Zn₂Nb₂Se₅ (P3, #143) / r²SCAN+rVV10 (remark: the magnetic order is undecided) / magnetic moment 0.09 μB/atom
ZrB₃ (P6̄2m, #189) / r2SCAN meta-GGA / magnetic moment 0.00 μB/atom
ZnRh2SiS6 (P-31c) / r²SCAN+rVV10 / magnetic moment 0.00 μB/atom
AgHf₂O₃(BO₃) (Pbca, #61) / r2SCAN meta-GGA / magnetic moment 0.00 μB/atom
TiNbMn3Fe (P63mc) / r2SCAN meta-GGA / magnetic moment 0.00 μB/atom
Tl₂MgSnTe₄ (P4/nbm, #125) / r²SCAN+rVV10 / magnetic moment 0.00 μB/atom
KBa₃PbBi (Pmc2₁, #26) / r²SCAN+rVV10 / magnetic moment 0.00 μB/atom
FeO2 (C2/m) / r2SCAN meta-GGA (remark: the magnetic order is undecided) / magnetic moment 0.00 μB/atom
HfMnNiZn₂Ge₄ (Cm, #8) / r2SCAN meta-GGA (remark: the magnetic order is undecided) / magnetic moment 0.36 μB/atom
Zn₂Ni₂O₅ (Cmm2, #35) / r²SCAN+U (remark: the magnetic order is undecided) / magnetic moment 0.18 μB/atom
WMo₂O₇ (P2₁/c, #14) / r²SCAN+rVV10 (remark: the magnetic order is undecided) / magnetic moment 0.00 μB/atom
Li₁₀Ni₄GeO₁₁ (P1̄, #2) / r²SCAN+U (remark: the magnetic order is undecided) / magnetic moment 0.00 μB/atom
Cu₂VO₃ (P6̄2c, #190) / r²SCAN+U / magnetic moment 0.00 μB/atom
Co5Al2Te3 (P3m1) / r²SCAN+rVV10 (remark: the magnetic order is undecided) / magnetic moment 0.56 μB/atom
Zr2Mn5Sn3 (I4/mmm) / r2SCAN meta-GGA (remark: the magnetic order is undecided) / magnetic moment 0.00 μB/atom
Pt₂Rh₃O₇ (P3, #143) / r2SCAN meta-GGA / magnetic moment 0.00 μB/atom
Ca₂MnTc₃O₉ (Pnma, #62) / HSE06 hybrid DFT / magnetic moment 0.00 μB/atom
YCu5S4 (Pnma) / r²SCAN+rVV10 / magnetic moment 0.00 μB/atom
TiMnCo₄Ge₂ (I4₁/amd, #141) / r2SCAN meta-GGA / magnetic moment 0.88 μB/atom; vs measured: Co2Mn0.5Ti0.5Ge (alloy, Fm-3m): saturation moment per atom 0.85 μB (low temperature compared to Tc, SQUID magnetometry)
Ti₃Ta₂Fe₁₀Sn₅ (I4/mmm, #139) / r2SCAN meta-GGA / magnetic moment 0.00 μB/atom
Nd₂Tb₄O₉ (C2/m, #12) / r2SCAN meta-GGA (remark: 4f moments left out) / magnetic moment 0.00 μB/atom
Mg4Cd2Pb3 (Immm) / r2SCAN meta-GGA / magnetic moment 0.00 μB/atom
RuPd3P5 (P21/c) / r²SCAN+rVV10 / magnetic moment 0.00 μB/atom
Nb₂VO₇ (C2, #5) / r²SCAN+U+rVV10 (remark: the magnetic order is undecided) / magnetic moment 0.10 μB/atom
Cr₂Co₄P₃ (Pm, #6) / r2SCAN meta-GGA / magnetic moment 0.00 μB/atom
hafnium dioxide (P321, #150) / r2SCAN meta-GGA / magnetic moment 0.00 μB/atom
InSiPS₂ (C222₁, #20) / r²SCAN+rVV10 / magnetic moment 0.00 μB/atom
Mg₂RuO₄ (P4₁22, #91) / r2SCAN meta-GGA / magnetic moment 0.00 μB/atom
ZnRh₂SnO₆ (C2/m, #12) / r²SCAN+rVV10 / magnetic moment 0.00 μB/atom
NiSb₃O₆ (P4₂, #77) / r²SCAN+U+rVV10 / magnetic moment 0.00 μB/atom
Zr₂TaFe₆ (P3̄m1, #164) / r2SCAN meta-GGA / magnetic moment 1.25 μB/atom
Mn₂Pt (Cmmm, #65) / r2SCAN meta-GGA / magnetic moment 0.00 μB/atom